DFT results

formula & space group & case & functional & magnetic moment per atom [μB per atom] & measured \\
\hline
rhombohedral FeBiO₃ & R3c, No. 161 & uniaxial strain ∥ [0001]: -1% & PBEsol+U & 0.0 & FeBiO3 (perovskite): saturation moment per atom = 0.01 μB (in a saturating field, 5 K, weak ferromagnetism of canted antiferromagnet, epitaxial film, SQUID magnetometry) \\
VHf₃N₄ & Pmmm, No. 47 & using the Hf₃TiN₄ cell parameters & r2SCAN & 0.3 & - \\